| crystal | space group | case | method | remark | result |
|---|---|---|---|---|---|
| Pd<sub>2</sub>GeO<sub>6</sub> | C2/m | sheet, 1-layer | HSE06+D3(BJ) | - | electron effective mass 1.30 electron masses |
| hexagonal W<sub>2</sub>N<sub>3</sub> | - | boron substitutional on nitrogen (3-fold site), 1 out of 24 | optB88-vdW | doubtful: it includes the strain energy of another functional's geometry | substitution energy -3.47 eV |
| Ti<sub>2</sub>RuAl<sub>3</sub> | P6<sub>3</sub>/mmc | (10-10)-oriented surface, 4.4 Å thin film | HISS+SOC | - | calculated band gap 0.00 eV |
| ScPbIO<sub>6</sub> | P312 | neutral native scandium interstitial, 27-atom supercell, referenced to the pure elements | MACE-MPA-0 (machine-learned potential) | - | formation energy -5.77 eV |
| 1T-SiTe2 | P-3m1 | Mn substituting for Si, 1 in 9 | r2SCAN | doubtful: it includes the strain energy of another functional's geometry | substitution energy -1.43 eV |
| Sr<sub>3</sub>Pd<sub>7</sub>Al<sub>2</sub> | R-3m | - | PET-OMat-S (machine-learned potential) | - | elastic constant C44 29.67 GPa; Poisson's ratio (Hill average) 0.321; longitudinal speed of sound in a polycrystal 4.069 km/s; transverse speed of sound in a polycrystal 2.088 km/s; elastic Debye temperature 256.5 K |
| Li<sub>2</sub>PbSnS<sub>2</sub>Se<sub>2</sub> | C2 | antimony substitutional on sulfur, 1 out of 8 | PBEsol | - | net spin moment of the cell 1 μB; largest spin moment on one atom 0.315 μB |
| Pt<sub>2</sub>CuIn | I4/mmm | (100)-oriented surface, 4.0 Å thin film | PBEsol | doubtful | density of states within about 0.2 eV of the Fermi level 0.526 states/eV per atom |